We ran r2SCAN+rVV10 on Mn2SnS6 in C2/m and found that its rms vibrational amplitude of manganese along a single axis at T = 298 K is 0.089 Å, its rms vibrational amplitude of tin along a single axis at T = 298 K is 0.101 Å and its rms vibrational amplitude of sulfur along a single axis at T = 298 K is 0.096 Å.